Simulation summary

1. C3N3V2Zr4 (P3m1), molybdenum at the vanadium position (next to 6 N), 1 out of 6: PBEsol+DMFT maximum long-time d-shell magnetic moment in the paramagnetic phase 1.809 Bohr magnetons, largest instantaneous d-electron local moment 2.304 Bohr magnetons
2. marcasite-type osmium ditelluride (010), thickness t = 9.6 Å: r²SCAN+rVV10 work function Φ 4.90 eV